Calculated properties

## nickel in molybdenum at 550 K
r2SCAN meta-GGA results
segregation free energy at grain boundaries (ΔF_seg): -1.384 eV
GB segregation energy at the energetically preferred site: -1.748 eV
lattice volume expansion per solute atom: -4.251 Å³

## lithium in rhodium at 900 K
r2SCAN meta-GGA results
segregation free energy at grain boundaries (ΔF_seg): -0.223 eV
GB segregation energy at the energetically preferred site: -0.276 eV
lattice volume expansion per solute atom: -1.896 Å³

## mercury in gold at 650 K
r2SCAN meta-GGA results
segregation free energy at grain boundaries (ΔF_seg): -0.255 eV
GB segregation energy at the energetically preferred site: -0.279 eV
lattice volume expansion per solute atom: 3.359 Å³

## bismuth in cobalt at 850 K
r2SCAN meta-GGA results
segregation free energy at grain boundaries (ΔF_seg): -1.367 eV
GB segregation energy at the energetically preferred site: -1.576 eV
lattice volume expansion per solute atom: 12.519 Å³

## P in Co at 400 K
r2SCAN meta-GGA results
segregation free energy at grain boundaries (ΔF_seg): -1.166 eV
GB segregation energy at the energetically preferred site: -1.377 eV
lattice volume expansion per solute atom: -0.524 Å³

## La in Au at 750 K
r2SCAN meta-GGA results
segregation free energy at grain boundaries (ΔF_seg): -0.936 eV
GB segregation energy at the energetically preferred site: -1.188 eV
lattice volume expansion per solute atom: 16.958 Å³

## Pd in Pt at 650 K
r2SCAN meta-GGA results
segregation free energy at grain boundaries (ΔF_seg): -0.023 eV
GB segregation energy at the energetically preferred site: -0.053 eV
lattice volume expansion per solute atom: -0.528 Å³

## Cr in Ti at 450 K
r2SCAN meta-GGA results
segregation free energy at grain boundaries (ΔF_seg): -0.102 eV
GB segregation energy at the energetically preferred site: -0.340 eV
lattice volume expansion per solute atom: -1.999 Å³

## nitrogen in aluminum at 700 K
r2SCAN meta-GGA results
segregation free energy at grain boundaries (ΔF_seg): -0.361 eV
GB segregation energy at the energetically preferred site: -0.433 eV
lattice volume expansion per solute atom: 11.774 Å³

## rhodium in silver at 900 K
r2SCAN meta-GGA results
segregation free energy at grain boundaries (ΔF_seg): -0.038 eV
GB segregation energy at the energetically preferred site: -0.015 eV
lattice volume expansion per solute atom: -4.605 Å³

## strontium in cobalt at 400 K
r2SCAN meta-GGA results
segregation free energy at grain boundaries (ΔF_seg): -3.021 eV
GB segregation energy at the energetically preferred site: -3.459 eV
lattice volume expansion per solute atom: 16.459 Å³

## copper in silver at 700 K
r2SCAN meta-GGA results
segregation free energy at grain boundaries (ΔF_seg): -0.196 eV
GB segregation energy at the energetically preferred site: -0.310 eV
lattice volume expansion per solute atom: -5.383 Å³

## boron in copper at 500 K
r2SCAN meta-GGA results
segregation free energy at grain boundaries (ΔF_seg): -1.482 eV
GB segregation energy at the energetically preferred site: -1.694 eV
lattice volume expansion per solute atom: 10.308 Å³

## chlorine in iridium at 550 K
r2SCAN meta-GGA results
segregation free energy at grain boundaries (ΔF_seg): -1.973 eV
GB segregation energy at the energetically preferred site: -2.087 eV
lattice volume expansion per solute atom: 4.091 Å³

## rhenium in palladium at 450 K
r2SCAN meta-GGA results
segregation free energy at grain boundaries (ΔF_seg): -0.464 eV
GB segregation energy at the energetically preferred site: -0.755 eV
lattice volume expansion per solute atom: -1.710 Å³

## mercury in tungsten at 750 K
r2SCAN meta-GGA results
segregation free energy at grain boundaries (ΔF_seg): -1.727 eV
GB segregation energy at the energetically preferred site: -2.118 eV
lattice volume expansion per solute atom: 3.360 Å³